Simulation summary

Crystal & Space group & Method & Result \\
\hline
AuBaSi & P6$_3$/mmc, No. 194 & BLYP & average DOS within approximately ±0.2 eV of the Fermi level 0.833 states/eV per atom \\
Au2InSn2Sb & P-4m2 & r2SCAN & E$_{form}$ -0.06 eV atom⁻¹ \\
CaAgSb & P63mc & PBEsol & polycrystalline shear modulus in the Voigt-Reuss-Hill approximation 32.71 GPa; VRH-averaged elastic modulus E 82.64 GPa; c$_{11}$ 114.0 GPa; c$_{12}$ 58.29 GPa; c$_{13}$ 29.79 GPa; c$_{33}$ 78.91 GPa \\
Al$_5$RhRu$_4$ & P4/m, No. 83 & r2SCAN & ρ$_{ph}$(300 K) in the ab plane 10.70 uOhm cm; phonon contribution to the c-axis resistivity at 300 K 7.575 uOhm cm; λ 0.316; conduction-electron mean free path at 300 K 9.739 nm \\